DFT results

Al3BN4 (P-42m), Be_Al center (site 2 of 2), under +2.4% of biaxial strain in the (001) plane, 1 in 12; PBE+D4 (remark: doubtful); total spin moment per cell 0.479 μ_B; largest local magnetic moment (spin contribution) 0.059 μ_B
Ti2CN (R-3m), neutral Vac_Ti center, 28-atom cell; DFT (PBEsol); average displacement of first-nearest-neighbor atoms away from the defect site 0.073 Å; maximum displacement of a host atom from its unrelaxed position 0.093 Å
Sn2S3Se (Pmc21), sheet, 1 layer; PET-MAD-S 1.6+D3(BJ) (machine-learned potential); energy of cleavage 0.30 J m⁻²
barium monosulfide(11-20) slab (P63/mmc), 6.6 Å film; HSE06@PBE; calculated electronic band gap 2.55 eV [expt.: bulk BaS (NaCl structure, Fm-3m): band gap = 3.81 eV (2 K, indirect, X-Gamma)]